## initially bare 4H-SiC(11-20), after adsorbing 11.2 HF per nm², 1.07 nm² cell
r²SCAN+rVV10 results
remark: a rebuilt layer, which a real surface needn't reach; from a provisional projection
mean H-C ICOHP for added H bonded to 1 C: -8.36 eV
mean ICOBI per H–C bond, added H with 1 C neighbours: 0.88